We ran PBEsol on the band of the rock of CH3 bonded to Ge (2 modes per cell) at the reacting site after the step SiH3CH3(g) → SiH3* + CH3* (at the two atoms of one dimer (bare Ge and bare Ge)) on Si (001) (2×1 phase, H-capped elsewhere) (2.4 nm² cell) (remark: not checked against measurements; the product may have lower forms; rough, from few k-points) and found that its I_IR per cell (in-plane, x + y) is 360 km/mol.
We ran PBEsol on the band of the O-Si stretch of SiH3 bonded to O (mixed with the Si-O stretch of O bonded to Hf and Si; symmetric Hf-O stretch of O bonded to Hf and Si; one mode per cell) at the reacting site after the step Hf-O-H* + SiH3(NiPr2) → Hf-O-SiH3* + HNiPr2 (earlier: HfCl4 binds at O-H and loses Cl as HCl, then H2O replaces the grafted group's Cl with OH, releasing HCl (three times)) on Q³ α-cristobalite SiO2(101) surface (4.9 SiOH nm⁻²) (1.6 nm² cell) (remark: not checked against measurements; the product may have lower forms; rough, from few k-points) and found that its I_IR per cell (in-plane, x + y) is 280 km/mol.
When the band of the Si-N stretch of NH2 bonded to Si (mixed with the motion of the slab's own bonds; one mode per cell) at the reacting site after the step N-H* + Hf(NMe2)4 → N-Hf(NMe2)3* + HNMe2 on β-Si3N4(0001) with NH2 and NH coverages of 6.0 and 6.0 nm⁻² (1.5 nm² cell) is calculated with rev-vdW-DF2 (remark: not checked against measurements; the product may have lower forms), the infrared intensity per cell for polarization perpendicular to the surface is 1.7 km/mol.